- monoclinic BiGdCaRaO6 [C2/c]: DFT-r2SCAN average QTAIM atomic volume of Ra 25.0 Å^3, average QTAIM atomic volume of Ca 13.7 Å^3, average QTAIM atomic volume of Gd 14.3 Å^3, average QTAIM atomic volume of Bi 12.5 Å^3, average QTAIM atomic volume of O 15.1 Å^3
- monoclinic CuHf2 [C2/m]: DFT-r2SCAN average QTAIM atomic volume of Hf 18.7 Å^3, average QTAIM atomic volume of Cu 18.9 Å^3
- rhombohedral Fe3Se8 [R-3]: DFT-r2SCAN average QTAIM atomic volume of Fe 11.4 Å^3, average QTAIM atomic volume of Se 24.5 Å^3
- tetragonal Ga2Mn5Si [I4/mmm]: DFT-r2SCAN average QTAIM atomic volume of Mn 11.7 Å^3, average QTAIM atomic volume of Ga 14.3 Å^3, average QTAIM atomic volume of Si 15.2 Å^3
- Ca2NbVO6 [P-1]: r²SCAN+U average QTAIM atomic volume of Ca 11.8 Å^3, average QTAIM atomic volume of Nb 8.7 Å^3, average QTAIM atomic volume of V 7.7 Å^3, average QTAIM atomic volume of O 12.9 Å^3
- Ba6IrPd [C2/m]: r²SCAN+rVV10 average QTAIM atomic volume of Ba 49.4 Å^3, average QTAIM atomic volume of Ir 44.8 Å^3, average QTAIM atomic volume of Pd 44.6 Å^3
- tetragonal TiZr2HfN [P4/mmm]: DFT-r2SCAN average QTAIM atomic volume of Hf 21.3 Å^3, average QTAIM atomic volume of Zr 18.9 Å^3, average QTAIM atomic volume of Ti 19.0 Å^3, average QTAIM atomic volume of N 12.3 Å^3
- EuSnF7 [P21/c]: DFT-r2SCAN average QTAIM atomic volume of Eu 14.3 Å^3, average QTAIM atomic volume of Sn 9.2 Å^3, average QTAIM atomic volume of F 15.4 Å^3
- tetragonal Sn2Pt9Y [P4/mmm]: DFT-r2SCAN average QTAIM atomic volume of Y 12.0 Å^3, average QTAIM atomic volume of Pt 17.8 Å^3, average QTAIM atomic volume of Sn 13.6 Å^3
- cubic Cr4FeNiS8 [F-43m]: DFT-r2SCAN average QTAIM atomic volume of Ni 13.4 Å^3, average QTAIM atomic volume of Fe 12.4 Å^3, average QTAIM atomic volume of Cr 9.5 Å^3, average QTAIM atomic volume of S 22.2 Å^3
- monoclinic Tl2Sb2OF10 [P2/c]: DFT-r2SCAN average QTAIM atomic volume of Tl 29.5 Å^3, average QTAIM atomic volume of Sb 8.3 Å^3, average QTAIM atomic volume of O 15.0 Å^3, average QTAIM atomic volume of F 15.2 Å^3
- hexagonal AlAu3La [P63/mmc]: DFT-r2SCAN average QTAIM atomic volume of La 21.2 Å^3, average QTAIM atomic volume of Au 26.5 Å^3, average QTAIM atomic volume of Al 6.5 Å^3
- Na4Pu3HfS8 [R-3m]: DFT-r2SCAN average QTAIM atomic volume of Na 9.5 Å^3, average QTAIM atomic volume of Pu 20.8 Å^3, average QTAIM atomic volume of Hf 12.9 Å^3, average QTAIM atomic volume of S 31.7 Å^3
- monoclinic RhCdSr2O6 [P21/c]: DFT-r2SCAN average QTAIM atomic volume of Sr 16.1 Å^3, average QTAIM atomic volume of Cd 13.4 Å^3, average QTAIM atomic volume of Rh 9.6 Å^3, average QTAIM atomic volume of O 13.2 Å^3
- orthorhombic Ag2SO4 [Fddd]: DFT-r2SCAN average QTAIM atomic volume of Ag 18.6 Å^3, average QTAIM atomic volume of S 3.6 Å^3, average QTAIM atomic volume of O 13.8 Å^3
- Y2NpN4 [Pbam]: DFT-r2SCAN average QTAIM atomic volume of Y 13.1 Å^3, average QTAIM atomic volume of Np 14.7 Å^3, average QTAIM atomic volume of N 14.3 Å^3
- hexagonal PtLa2Se [P63/mmc]: r²SCAN+rVV10 average QTAIM atomic volume of La 22.8 Å^3, average QTAIM atomic volume of Pt 33.5 Å^3, average QTAIM atomic volume of Se 34.7 Å^3
- Y3Ag2Zn2 [C2/m]: DFT-r2SCAN average QTAIM atomic volume of Y 18.1 Å^3, average QTAIM atomic volume of Ag 30.2 Å^3, average QTAIM atomic volume of Zn 20.6 Å^3
- TaS3 [P21/m]: r²SCAN+rVV10 average QTAIM atomic volume of Ta 11.5 Å^3, average QTAIM atomic volume of S 20.2 Å^3
- trigonal IrNiBaO6 [P312]: r²SCAN+U average QTAIM atomic volume of Ba 25.8 Å^3, average QTAIM atomic volume of Ni 6.7 Å^3, average QTAIM atomic volume of Ir 10.9 Å^3, average QTAIM atomic volume of O 14.0 Å^3
- Cd2PtPuO6 [C2/m]: r²SCAN+U average QTAIM atomic volume of Cd 15.6 Å^3, average QTAIM atomic volume of Pt 19.9 Å^3, average QTAIM atomic volume of Pu 15.1 Å^3, average QTAIM atomic volume of O 13.0 Å^3
- orthorhombic LaGaO3 [Pnma]: DFT-r2SCAN average QTAIM atomic volume of La 17.2 Å^3, average QTAIM atomic volume of Ga 6.7 Å^3, average QTAIM atomic volume of O 11.7 Å^3
- orthorhombic Al2PtCa [Cmcm]: DFT-r2SCAN average QTAIM atomic volume of Ca 14.1 Å^3, average QTAIM atomic volume of Pt 38.5 Å^3, average QTAIM atomic volume of Al 13.7 Å^3
- trigonal CoNiZnF6 [P-31c]: r²SCAN+U average QTAIM atomic volume of Zn 8.4 Å^3, average QTAIM atomic volume of Ni 9.0 Å^3, average QTAIM atomic volume of Co 9.1 Å^3, average QTAIM atomic volume of F 12.4 Å^3
- tetragonal V3Si2 [P4/mbm]: DFT-r2SCAN average QTAIM atomic volume of V 11.0 Å^3, average QTAIM atomic volume of Si 16.1 Å^3
- RbPbCuBr4 [P21/m]: r²SCAN+rVV10 average QTAIM atomic volume of Rb 28.7 Å^3, average QTAIM atomic volume of Pb 24.6 Å^3, average QTAIM atomic volume of Cu 14.5 Å^3, average QTAIM atomic volume of Br 36.0 Å^3
- RbZnP3O9 [R32]: DFT-r2SCAN average QTAIM atomic volume of Rb 27.3 Å^3, average QTAIM atomic volume of Zn 8.4 Å^3, average QTAIM atomic volume of P 3.0 Å^3, average QTAIM atomic volume of O 16.9 Å^3
- AgAl6 [P-1]: DFT-r2SCAN average QTAIM atomic volume of Ag 21.6 Å^3, average QTAIM atomic volume of Al 15.3 Å^3
- Zr2TiIn3 [Cmmm]: DFT-r2SCAN average QTAIM atomic volume of Zr 18.3 Å^3, average QTAIM atomic volume of Ti 14.6 Å^3, average QTAIM atomic volume of In 25.2 Å^3
- monoclinic RhNi2Se6 [C2/m]: r²SCAN+rVV10 average QTAIM atomic volume of Ni 10.5 Å^3, average QTAIM atomic volume of Rh 15.2 Å^3, average QTAIM atomic volume of Se 21.7 Å^3
- tetragonal Al2Cu5Si [I4/mmm]: DFT-r2SCAN average QTAIM atomic volume of Cu 13.4 Å^3, average QTAIM atomic volume of Al 8.9 Å^3, average QTAIM atomic volume of Si 14.1 Å^3
- Sc3PdAl3Si2 [P-62m]: DFT-r2SCAN average QTAIM atomic volume of Sc 11.4 Å^3, average QTAIM atomic volume of Pd 31.2 Å^3, average QTAIM atomic volume of Al 9.8 Å^3, average QTAIM atomic volume of Si 29.3 Å^3